According to r2SCAN, GeNa$_{4}$O$_{4}$ (space group P$\bar{1}$, No. 2) has a rms displacement at 298 K (O, a) of 0.101 Å, a rms displacement at 298 K (O, b) of 0.101 Å and a rms displacement at 298 K (O, c) of 0.103 Å.

According to r2SCAN, AuCa (space group Cmcm, No. 63) has a rms displacement at 298 K (Ca, a) of 0.111 Å, a rms displacement at 298 K (Ca, b) of 0.108 Å, a rms displacement at 298 K (Ca, c) of 0.115 Å, a rms displacement at 298 K (Au, a) of 0.125 Å, a rms displacement at 298 K (Au, b) of 0.111 Å and a rms displacement at 298 K (Au, c) of 0.103 Å.

According to r²SCAN+U, BiFe$_{2}$O$_{6}$Sc (space group R3, No. 146) has a rms displacement at 298 K (Bi, c) of 0.076 Å, a rms displacement at 298 K (Bi, perpendicular to c) of 0.078 Å, a rms displacement at 298 K (Fe, c) of 0.072 Å, a rms displacement at 298 K (Fe, perpendicular to c) of 0.068 Å, a rms displacement at 298 K (Sc, c) of 0.073 Å and a rms displacement at 298 K (Sc, perpendicular to c) of 0.068 Å.

According to r2SCAN, Ca2BN2Cl (space group Pnma) has a rms displacement at 298 K (Ca, a) of 0.092 Å, a rms displacement at 298 K (Ca, b) of 0.089 Å, a rms displacement at 298 K (Ca, c) of 0.102 Å, a rms displacement at 298 K (B, a) of 0.090 Å, a rms displacement at 298 K (B, b) of 0.095 Å and a rms displacement at 298 K (B, c) of 0.088 Å.

At the r2SCAN level, CsH$_{3}$Li$_{2}$O$_{3}$ (space group P2$_{1}$/m, No. 11) shows a rms displacement at 298 K (Cs, a) of 0.140 Å, a rms displacement at 298 K (Cs, b) of 0.123 Å, a rms displacement at 298 K (Cs, c) of 0.141 Å, a rms displacement at 298 K (Li, a) of 0.141 Å, a rms displacement at 298 K (Li, b) of 0.117 Å and a rms displacement at 298 K (Li, c) of 0.138 Å.

At the r²SCAN+U level, As$_{2}$FeO$_{8}$Sc (space group I$\bar{4}$m2, No. 119) shows a rms displacement at 298 K (Fe, c) of 0.086 Å, a rms displacement at 298 K (Fe, perpendicular to c) of 0.076 Å, a rms displacement at 298 K (Sc, c) of 0.065 Å, a rms displacement at 298 K (Sc, perpendicular to c) of 0.065 Å, a rms displacement at 298 K (As, c) of 0.053 Å and a rms displacement at 298 K (As, perpendicular to c) of 0.065 Å.

At the r²SCAN+rVV10 level, m-GaTe shows a rms displacement at 298 K (Ga, a) of 0.132 Å, a rms displacement at 298 K (Ga, b) of 0.117 Å, a rms displacement at 298 K (Ga, c) of 0.127 Å, a rms displacement at 298 K (Te, a) of 0.130 Å, a rms displacement at 298 K (Te, b) of 0.109 Å and a rms displacement at 298 K (Te, c) of 0.122 Å.

According to r²SCAN+rVV10, K2CoS2 (space group Ibam) has a rms displacement at 298 K (S, a) of 0.138 Å, a rms displacement at 298 K (S, b) of 0.131 Å and a rms displacement at 298 K (S, c) of 0.116 Å.